With r2SCAN meta-GGA, we obtain for cubic ZnO (zinc oxide) in F$\bar{4}$3m (remark: doubtful: two programs disagree under PBEsol) an average high-frequency dielectric constant of 4.507 and a zero-frequency electronic refractive index (directional average) of 2.123. In experiments on ZnO (P63mc), the electronic permittivity is 3.7 (optical frequencies). In experiments on ZnO (wurtzite, P63mc), the refractive index is 2.029 (300 K, one of two principal indices). With BLYP, we obtain for BaAg2VS4 in I222 a near-Fermi-level density of states (DOS, window half-width ≈ 0.2 eV) of 0.447 states/eV per atom, a spin polarization P close to the Fermi level of 99.79 % and a maximum local spin moment of 1.024 μ_B. With DFT (PBEsol), we obtain for trigonal O8 Pb1 S2 Sr1 in P$\bar{3}$m1 a minimum optical phonon frequency ω$_{min}$ at the Γ point (imaginary modes negative) of -73.49 cm^-1, an average high-frequency dielectric constant of 2.941, a zero-frequency electronic refractive index (directional average) of 1.715 and a n$_{e}$ − n$_{o}$ of 0.050. With PET-OMat-S (machine-learned potential), we obtain for hexagonal intermetallic SrZn$_{5}$ in P6/mmm (on the lattice of SrPt5) a minimum optical phonon frequency ω$_{min}$ at the Γ point (imaginary modes negative) of 76.45 cm^-1. With HSE12, we obtain for orthorhombic intermetallic CoPt$_{2}$Cu$_{3}$ in Cmcm (remark: doubtful) a mixing energy relative to CoCu and PtCu in the P63/mmc structure of -69.67 meV/atom. With DFT (PBEsol), we obtain for Mn2FeCo3Si6 in C2/m a mass density of 6.827 g/cm³, a mean distance to the closest neighbouring atom of 2.372 Å, an a of 7.798 Å, a lattice constant b of 5.450 Å, a c-axis length of 6.119 Å and a conventional-cell β of 107.1 deg. Calculations on Ta2NbN3 in Cm with DFT (PBEsol) (remark: without LO-TO splitting) yield a maximum zone-center phonon frequency (no LO-TO splitting) of 591 cm^-1. Calculations on tetragonal intermetallic HfNbRh$_{6}$ in P4/mmm with BLYP yield a computed band-gap energy of 0.00 eV. With optB88-vdW, we obtain for cubic ruthenium silicide Ru$_{2}$Si in Fm$\bar{3}$m (at 4 GPa) a minimum optical phonon frequency ω$_{min}$ at the Γ point (imaginary modes negative) of 194.0 cm^-1. Calculations on tetragonal As1 Cs2 F5 O1 in I4mm with DFT (PBEsol) yield a V/N of 20.2 Å³ per atom. With DFT (PBEsol), we obtain for ZrNiCuSi2 in I-4m2 (remark: without LO-TO splitting) a maximum zone-center phonon frequency (no LO-TO splitting) of 513 cm^-1. With r2SCAN meta-GGA, we obtain for tetragonal CaSO$_{4}$ (calcium sulfate) in I4$_{1}$/amd a bulk modulus B$_{0}$ of 83 GPa. Experiment gives CaSO4 (anhydrite, Cmcm) a bulk modulus of 54.38 GPa (298 K). With SevenNet-l3i5 (machine-learned potential), we obtain for NbPdSi in I4mm (remark: without LO-TO splitting) a maximum zone-center phonon frequency (no LO-TO splitting) of 253 cm^-1. With HSE06 hybrid DFT, we obtain for BaCaAg2Te2F2 in P4mm (at 1 GPa) a computed minimum direct band gap of 2.267 eV. With PET-OMAD-S (machine-learned potential), we obtain for tetragonal intermetallic LuTi$_{2}$Ga$_{4}$ in I4/mmm (+3.6% uniaxial strain along [001], other dimensions held) a total energy per atom referenced to zero strain of 8.027 meV/atom and a uniaxial normal stress (compression negative) of 4.253 GPa. Calculations on GaNbO4 in Cmcm with HSE06 hybrid DFT yield a computed minimum direct band gap of 5.514 eV.